Task: estimate the DFT (LDA) result for a (111) slab of silver oxide (thickness ~8 Å, S replacing the outermost O atoms).
Answer: E_vac − E_CBM 4.60 eV

Task: estimate the rev-vdW-DF2 result for the (010) face of orthorhombic lithium indium diselenide [#33] (12.6 Å thick film).
Answer: E_vac − E_CBM 4.38 eV

Q: What does DFT-PBE give for HfZr2TiN4 [R3m]?
A: The N(E) within ~0.4 eV of EF is 0.350 states/eV per atom.

Q: What does DFT-PBEsol give for Hf substituting for Ti (site 1 of 2) in Ti3CN2 [C2/m] (1 in 15)?
A: The substitutional energy is 0.30 eV.

Task: estimate the DFT-PBEsol result for a neutral In vacancy in monoclinic Sc2InAlN4 [#10] (supercell of 32 atoms) (remark: doubtful).
Answer: total spin magnetic moment of the cell 0.004 Bohr magnetons and largest on-site spin moment 0.000 Bohr magnetons

Q: What does TPSS give for a Cu atom occupying a Zn lattice site (site 1 of 2) in hexagonal zinc oxide [#186] (doped with 25% copper) (remark: doubtful)?
A: The total spin magnetic moment of the cell is 0.480 Bohr magnetons and the largest on-site spin moment is 0.290 Bohr magnetons.

Q: What does DFT-r2SCAN give for the (100) surface of PtPdSi [I-4m2] (6.1 Å film)?
A: The N(E) within ~0.2 eV of EF is 0.213 states/eV per atom.

Task: estimate the PET-MAD-S 1.6 (machine-learned potential) result for a Sb atom occupying a S lattice site in rhombohedral PdPtSTe [#160] (site fraction 1/7) (remark: doubtful: it includes the strain energy of another functional's geometry).
Answer: substitutional energy -0.22 eV

Q: What does r²SCAN+D3(BJ) give for a Sb atom occupying a S lattice site (site 2 of 3) in trigonal PtSeS [#156] (doped with 8.33% antimony)?
A: The a-axis length is 3.665 Å, the c-axis lattice parameter is 15.13 Å, the average distance from the impurity site to the 3 nearest atoms is 2.633 Å and the change in average atomic volume is -1.344 %.

Q: What does DFT-r2SCAN give for the (010) surface of TiSnO4 [Cmmm] (13.4 Å film)?
A: The E_vac − E_CBM is 5.46 eV.

Q: What does DFT-PBE give for cubic AlIn3As4 [#215]?
A: The a-axis length is 6.065 Å.

Task: estimate the PBE+D3(BJ) result for O substituting for N in LiCNS [P63mc] (25% O).
Answer: total spin magnetic moment of the cell 1 Bohr magnetons and largest on-site spin moment 0.299 Bohr magnetons

Q: What does PBE+D3(BJ) give for Cd5S3SeTe [R3m] (remark: doubtful: it includes the strain energy of another functional's geometry)?
A: The E_form is -0.59 eV/atom.

Q: What does DFT-PBE give for the (110) surface of rock-salt ScP [Fm-3m] (11.3 Å film)?
A: The N(E) within ~0.2 eV of EF is 0.235 states/eV per atom.

Task: estimate the PBE+D3(BJ) result for trigonal Mo3NbS4Se4 [#156].
Answer: a-axis length 3.251 Å and c-axis lattice parameter 24.57 Å

Q: What does SCAN give for the (10-10) surface of Al6SbAs5 [P31m] (18.3 Å film)?
A: The E_vac − E_CBM is 3.80 eV.

Task: estimate the MACE-MPA-0+D3(BJ) (machine-learned potential) result for a neutral Cs vacancy (3-fold site) in anti-PbCl2-type cesium selenide (Cs-rich case, periodic cell with 24 atoms).
Answer: ΔEf 1.13 eV

Task: estimate the SevenNet-l3i5 (machine-learned potential) result for Ta2TiVO8 [Cm].
Answer: B0 154 GPa

Task: estimate the DFT-PBE result for the (11-20) face of wurtzite indium antimonide (9.4 Å thick film).
Answer: average nearest-neighbor distance ⟨dNN⟩ 2.838 Å, slab thickness between the outermost nuclei 7.548 Å and shortest interatomic distance 2.822 Å

Q: What does rev-vdW-DF2 give for a free-standing 2D crystal of monoclinic MoSeTe [#12] (1 monolayer)?
A: The computed band gap is 1.14 eV.

Task: estimate the DFT-r2SCAN result for iron triantimonide skutterudite.
Answer: N(E) within ~0.4 eV of EF 0.469 states/eV per atom, spin polarisation of the electronic states near the Fermi level -81.78 % and largest on-site spin moment 1.185 Bohr magnetons

Task: estimate the DFT (LDA) result for rock-salt hafnium nitride [#225].
Answer: N(E) within ~0.4 eV of EF 0.292 states/eV per atom

Task: estimate the Stillinger-Weber (force field) result for CdZn5TeS2Se3 [Cm].
Answer: isotropic aggregate VS 2.621 km/s and Debye characteristic temperature from elastic data 304.3 K

Q: What does DFT-PBEsol give for trigonal Cs4IrCuC4 [#164]?
A: The atomic volume is 27.8 A^3/atom.